First-principles data

orthorhombic NaNiP2Rb (space group #63) was studied in r²SCAN, where its splitting of the top two valence bands equals 0.71 eV.
Within r²SCAN, monoclinic BaGe7O24Tm6 (space group #11) is found to have a splitting of the top two valence bands of 0.00 eV.
Within r²SCAN, monoclinic Ba3LaO12V3 (space group #8) is found to have a splitting of the top two valence bands of 0.01 eV.
Zn2Sn2Sb3As (space group C2) was studied in r²SCAN+rVV10, where its splitting of the top two valence bands equals 0.01 eV.
orthorhombic Ba2InPmS5 (space group #36) was studied in r²SCAN+rVV10, where its splitting of the top two valence bands equals 0.00 eV.
trigonal Sb2Se5Sn2 (space group #164) was studied in r²SCAN+rVV10, where its splitting of the top two valence bands equals 0.36 eV.
Within r²SCAN, cubic F6SnTi (space group #225) is found to have a splitting of the top two valence bands of 2.69 eV.
Within r²SCAN+rVV10, triclinic C12H15N5O8 (space group #2) is found to have a splitting of the top two valence bands of 0.08 eV.
rhombohedral HoRbSe2 (space group #166) was studied in r²SCAN+rVV10, where its splitting of the top two valence bands equals 0.00 eV.
Within r²SCAN+rVV10, monoclinic Br2Cl2Zr (space group #13) is found to have a splitting of the top two valence bands of 0.00 eV.
Within r²SCAN+rVV10, FrRb2Au3Sb2 (space group R-3m) is found to have a splitting of the top two valence bands of 0.21 eV.
Within r²SCAN+rVV10, K2PbBr4 (space group Cmmm) is found to have a splitting of the top two valence bands of 0.81 eV.
Within r²SCAN+rVV10, Cs4CaCd3Cl12 (space group Im-3m) is found to have a splitting of the top two valence bands of 0.20 eV.
Within r²SCAN, cubic MgO6Ra2Te (space group #225) is found to have a splitting of the top two valence bands of 0.00 eV.
Within r²SCAN, monoclinic Ni5Sb5Ta3 (space group #5) is found to have a splitting of the top two valence bands of 0.19 eV.
Gd2S3-type O3Y2 was studied in r²SCAN, where its splitting of the top two valence bands equals 0.00 eV.